At the r2SCAN+rVV10 level, AlMe3 adsorbed on hydroxylated monoclinic HfO2(001), with 7.6 bridging OH per nm² (coverage 0.95 × 10¹⁴ cm⁻², molecular state) shows a shortest interfacial C-Hf bond, adsorbate C to substrate Hf of 2.78 Å, a shortest interfacial Al-O bond, adsorbate Al to substrate O of 1.84 Å and a largest change in Al-C bond length on adsorption of 0.081 Å.